r²SCAN+rVV10 run on Eu4OCl6 [P63mc], at 300 K finished: κL along a in a single 100 nm grain = 0.71 W/m-K, single-grain lattice thermal conductivity κl (b axis, 100 nm grain) = 0.71 W/m-K, c-axis lattice thermal conductivity of a single 100 nm grain = 0.66 W/m-K
DFT-r2SCAN run on rhombohedral SrPt(BO3)2 [#148], temp. 600 K finished: κL along a in a single 100 nm grain = 4.6 W/m-K, single-grain lattice thermal conductivity κl (b axis, 100 nm grain) = 4.6 W/m-K, c-axis lattice thermal conductivity of a single 100 nm grain = 1.9 W/m-K
DFT-r2SCAN run on hexagonal Cs2HfGe3O9 [#176], temp. 300 K finished: κL along a in a single 100 nm grain = 1.0 W/m-K, single-grain lattice thermal conductivity κl (b axis, 100 nm grain) = 1.0 W/m-K, c-axis lattice thermal conductivity of a single 100 nm grain = 1.3 W/m-K
DFT-r2SCAN run on SrAlON [Pca21], at 600 K finished: κL along a in a single 100 nm grain = 2.0 W/m-K, single-grain lattice thermal conductivity κl (b axis, 100 nm grain) = 1.4 W/m-K, c-axis lattice thermal conductivity of a single 100 nm grain = 2.5 W/m-K
r²SCAN+U run on orthorhombic SrMnO3 [#20], temp. 600 K finished: κL along a in a single 100 nm grain = 1.8 W/m-K, single-grain lattice thermal conductivity κl (b axis, 100 nm grain) = 1.9 W/m-K, c-axis lattice thermal conductivity of a single 100 nm grain = 2.2 W/m-K
DFT-r2SCAN run on SrPdF4 [I4/mcm], at 300 K finished: κL along a in a single 100 nm grain = 3.4 W/m-K, single-grain lattice thermal conductivity κl (b axis, 100 nm grain) = 3.4 W/m-K, c-axis lattice thermal conductivity of a single 100 nm grain = 4.2 W/m-K
DFT-r2SCAN run on monoclinic RuPSe [#14], temp. 600 K finished: κL along a in a single 100 nm grain = 8.3 W/m-K, single-grain lattice thermal conductivity κl (b axis, 100 nm grain) = 8.5 W/m-K, c-axis lattice thermal conductivity of a single 100 nm grain = 9.0 W/m-K
r²SCAN+rVV10 run on orthorhombic K2MnSe2 [#72], temp. 300 K finished: κL along a in a single 100 nm grain = 0.94 W/m-K, single-grain lattice thermal conductivity κl (b axis, 100 nm grain) = 0.60 W/m-K, c-axis lattice thermal conductivity of a single 100 nm grain = 1.6 W/m-K